{"compound": "bare (101̄0) face of AlN", "system": "reaction B(C2H5)3(g) → B(C2H5)2* + C2H5* (dissociative adsorption; B(C2H5)2 goes to the N atom and C2H5 to the Al atom) at two bonded surface atoms (bare Al and bare N), computational cell spanning 1.23 nm^2", "method": "r2SCAN+rVV10", "TS bond length of the new B-N bond [angstrom]": 1.58, "TS bond length of the new C-Al bond [angstrom]": 2.11, "TS bond length of the scissile B-C bond [angstrom]": 2.01}